Computed values

| Compound | Space group | Case | Functional | Remark | Result |
|---|---|---|---|---|---|
| clean β-Ga2O3(010) slab | - | band of the symmetric C-H stretch of CH3 bonded to Si (3 modes per cell) at the reacting site after the step SiMe3(NMe2) → SiMe3* + NMe2*, lateral cell size 1.4 nm² | r2SCAN+rVV10 | not checked against measurements; the product may have lower forms | out-of-plane IR intensity per cell 2.2 km/mol |
| SiO2(101) (α-cristobalite, 4.9 single silanols/nm²) | - | band of the symmetric C-H stretch of CH3 bonded to Si (3 modes per cell) at the reacting site before the step O-SiMe3* + Al2Me6 → O-Al2Me5* + SiMe4 (earlier: SiMe3(NMe2) binds at O-H and loses NMe2 as HNMe2), lateral cell size 1.6 nm² | DFT-PBEsol | - | average bond length for the stretching mode 1.104 Å |
| monoclinic hafnium dioxide | P21/c | C_O–Mg_Hf, charge -1, spin 1/2, on the O site with 3 Hf at a mean 2.08 Å, about C1 symmetry, nucleus: Mg with 6 O at 2.10 to 2.30 Å and 1 C at 2.34 Å, part of the defect, 2.34 Å from the atom with the most spin | DFT-HSE06 | this charge is never the stable one; the isotropic part lacks core polarization | isotropic HFCC of magnesium-25 -0.70 MHz; anisotropic ²⁵Mg hyperfine coupling constant b (A∥ = a + 2b) -0.39 MHz |
| reaction HfH(cyclo[CCHCHCHCH])CpCl* → HfH(cyclo[CCHCHCHCH])Cl* + (Cp)* on Hf/N-terminated HfN(100) | - | - | RPBE//rev-vdW-DF2 | this method puts whole depositions too far uphill | surface reaction energy ΔE, each adsorbate in its own cell -0.16 eV |
| reaction Ti(NH2)Cp2* → Ti(NH2)(Cp)* + (Cp)* on N/Ti-terminated TiN(100) | - | - | harmonic transition-state theory on r2SCAN+rVV10//rev-vdW-DF2 | the same calculation in rev-vdW-DF2 missed its lab check on barriers | log10 of the rate constant of the forward reaction in s⁻¹ at 200 °C 11.7; log10 of the rate constant of the forward reaction in s⁻¹ at 300 °C 12.0; log10 of the rate constant of the forward reaction in s⁻¹ at 400 °C 12.2; log₁₀(k_−1/s⁻¹), reverse step, per site with θ = 1 for each reacting adsorbate, T = 300 °C 10.6 |
| bare W(110) | - | band of the antisymmetric C-H stretch of CH3 bonded to Si (2 modes per cell) at the reacting site after the step SiMe3(NMe2) → SiMe3* + NMe2*, 1.1 nm² cell | rev-vdW-DF2 | not checked against measurements; the product may have lower forms | out-of-plane IR intensity per cell 3.4 km/mol |
| amorphous indium gallium zinc oxide with an atomic ratio of In:Ga:Zn = 3:1:1 | - | O atom (bonded to 1 In, 2 Ga and 1 Zn; 2.77 Å from the defect) at interstitial H (charge -1; as H on metal; nearest metals Zn at 1.6 Å, In at 2.0 Å, In at 2.7 Å, Ga at 3.1 Å and In at 3.4 Å) | DFT-r2SCAN | not checked against measurements; a learned potential made the glass; usually not the lowest form at this charge; without the cell's charged background, about 0.2 eV higher per unit of positive charge; with the core hole its sign may differ | initial-state ΔBE(O 1s) vs. the O mean in the defect-free film 0.02 eV; initial-state O 1s core-level binding energy shift relative to the same atom in the defect-free structure -0.19 eV |
| Si(111)–OH at 100% coverage of the Si atop sites | - | band of the torsion of OH bonded to Si (2 modes per cell) at the reacting site before the step O-H* + MoO2Cl2 → O-MoO2Cl* + HCl, lateral cell size 1.2 nm² | rev-vdW-DF2 | an idealized termination; less sure, as it couples to atoms that were held | intensity-weighted mean harmonic frequency 332 1/cm |
| (100) surface of β-ZrF4 with one ZrF4 unit added | - | reaction Zr(OCH3)2* + F* + CH3OH(g) → Zr(OCH3)3* + HF(g) at the added Zr atom (originally bonded to 6 F), lateral cell area of 1.54 nm² | rev-vdW-DF2//r2SCAN+rVV10 | not checked against measurements | reaction energy of the ligand's uptake -0.02 eV |
| an α-In2Se3-type monolayer of Ga2Se2Te (Se-Ga-Te-Ga-Se from the bottom) | - | in a form with sixfold metals and the middle anion centred (AbCaB), on its own relaxed lattice | r2SCAN+rVV10 | not checked against measurements; rough, as the gap is nearly or fully closed; the gap closes away from the polar form, so it's sensitive to the k-mesh; the polar form is unstable | ΔE_tot w.r.t. the polar polymorph 133.22 meV per 5-atom cell |
| interstitial Zr solute atom in hydrogen-containing amorphous silicon nitride (SiN:H, 20% H) | - | in charge state +3, E_F = (E_VBM + E_CBM)/2, averaged over the most favourable site per cell | PBEsol on r2SCAN geometries | not checked against measurements; the glass is a bond-switching model | heat of solution relative to bulk Zr 2.25 eV; solution energy referenced to the isolated Zr atom -4.54 eV |
| the reaction Ni(tmeda)Cl2* + Al(CH3)2* → Ni(tmeda)Cl* + Al(CH3)2Cl* on Al-terminated Ni2Al3(10-11) | - | tmeda: tetramethylethylenediamine | r2SCAN+rVV10//rev-vdW-DF2 | the same calculation in rev-vdW-DF2 missed its lab check; a lower path, on which other bonds change too, may exist; a much lower path may exist | E_act vs. separately adsorbed reactants 1.49 eV |